DFT results

Within r2SCAN, Au5Pd5Y2 (C2/m, #12) is found to have a net magnetization of 0.00 μB/atom.
Within r2SCAN, the (001) surface of orthorhombic CaZrO3 (Pnma) is found to have a surface formation energy of 1.31 J m⁻².
2H-ScCuO2 was studied in full matrix elements in PBEsol, on HSE06's bands, where its mobility of holes computed using the full matrix elements equals 4 cm² V⁻¹ s⁻¹.
Within r2SCAN, MoTa2Ti (F-43m, #216) is found to have a ΔE_f of 0.01 eV atom⁻¹.
CoFe6 (R-3m, #166) was studied in r2SCAN, where its average volume per atom equals 11.5 Å³/atom.
ZrNbNi6 (P-6m2) was studied in r2SCAN, where its density ρ equals 8.98 g/cm^3, its E_hull (compound itself excluded from the hull) equals 13 meV atom⁻¹, its energy of cohesion equals 5.35 eV atom⁻¹ and its DOS at the Fermi level equals 0.54 per eV per atom.
GaBiSe3 (P2_1/m, #11) was studied in r2SCAN+rVV10, where its ΔE_f equals -0.52 eV atom⁻¹.
Within r2SCAN+rVV10, for the best-conducting or the mean polarisation, GaTa4Te4Se4 (F-43m) is found to have a lowest plasmon energy for the electric field along the most conductive direction or averaged over directions of 0.38 eV.
Within r2SCAN, with independent particles, FeB-type CuLa is found to have a film extinction coefficient at 248 nm of 2.25 and a refractive index n of the film at 248 nm of 1.23.
AuRbS3 (C2/c, #15) was studied in r2SCANh, where its calculated bandgap equals 2.82 eV.
Within r2SCAN+rVV10, IrFe4 (R-3m, #166) is found to have a largest local moment of 2.95 Bohr magnetons, a μ_0M of 2.28 T, a magnitude of the spin polarization at the Fermi level of 19 % and a lowest energy among non-FM spin configurations, referenced to FM of 119 meV per magnetic atom.
Ni3ZnSrO8 (R-3m, #166) (temperature: 300) was studied in Boltzmann equation in PET-OMat, on a structure that the potential relaxed and DFT didn't, where its average lattice thermal conductivity at 300 K from the Boltzmann transport equation with a machine-learned potential equals 5.40 W m⁻¹ K⁻¹, its lattice thermal conductivity along the most conductive direction at 300 K from the Boltzmann transport equation with a machine-learned potential equals 6.20 W m⁻¹ K⁻¹, its smallest principal value of the MLIP-based BTE lattice thermal conductivity tensor at 300 K equals 3.79 W m⁻¹ K⁻¹, its max/min LTC anisotropy at 300 K (MLIP-BTE) equals 1.64, its Tr(κ_L)/3 of the isotope-pure crystal at 300 K from the phonon Boltzmann equation with an ML interatomic potential equals 5.48 W m⁻¹ K⁻¹ and its avg. phonon linewidth/frequency (300 K, BTE, ML potential) equals 1.77 %.